formula & symmetry & system & functional & remark & result \\
\hline
monoclinic hafnium dioxide & P2$_1$/c & Lu$_{\mathrm{Hf}}$–W$_{\mathrm{Hf}}$ center, charge 0, spin 1/2, about C1 symmetry, nucleus: Lu with 7 O at 2.14 to 2.33 Å, part of the defect, 3.3 Å from the atom with the most spin & PBEsol on HSE06 geometries & - & ∫(ρ↑ − ρ↓) dV over the atom's Voronoi cell 0.001 electrons \\
wurtzite aluminium nitride & - & Li$_{\mathrm{Al}}$–Zn$_{\mathrm{Al}}$ center, charge -1, spin 1, about Cs symmetry, nucleus: N with 3 Al at 1.90 to 1.91 Å and 1 Li at 2.23 Å, with the most spin & DFT-HSE06 & - & site-projected net spin of p character (PAW sphere) 0.499 electrons \\
ZnTe & F-43m & Rh on Zn's site & r²SCAN+rVV10 & - & Bader charge on Rh for defect charge state q = 0 0.07 e; Bader charge on Rh for defect charge state q = -1 -0.08 e; Bader charge on Rh for defect charge state q = -2 -0.33 e \\
reaction Ru(EtCp)2* → Ru(EtCp)* + (EtCp)* on Al/Ru-terminated RuAl(110) & - & - & rev-vdW-DF2 & this method missed its lab check; the saddle is mainly another motion than the bond's breaking & barrier height from the adsorbed reactant to the transition state 1.91 eV; transition-state energy referenced to the vapour-phase reactant 0.61 eV \\